Formula	Space group	Case	Method	HSE06+TS chain binding energy [meV/Å]
antimony trisulfide	#62	scheme: MBD-FI, parts: chains	HSE06+TS (on r2SCAN+D3's structures)	387